Simulation summary

Within HSE06 (CP2K, on a learned potential's structure), the silicon atom jump along Si(0)-Si(III)-O at the interface between Si(001) and SiO2 (model A, entry 1, with Si-Si distance 2.39 Å and Si-O-Si angle 118°) is found to have a formation energy referenced to the atom in crystalline Si of 3.68 eV and an energy after the jump minus energy before of 0.681 eV.
Within r2SCAN (our DFT code, unrelaxed), P substituting for Ge in the amorphous layer at the Ti0.50(Si,Ge)0.50/Si0.5Ge0.5 interface (site 6, coordinated by 7 Ti, 1 Ge and 1 Si, sample 4) is found to have an E_seg (bulk → site) of -1.17 eV and an electron Schottky barrier shift Δφ_Bn of -0.00569 eV.